Compound & Space group & Theory & DD-r2SCANH minimum direct gap minus fundamental gap [eV] \\
\hline
germanium nitride & I-43d, #220 & DD-r2SCANH with spin-orbit coupling & 0.03 \\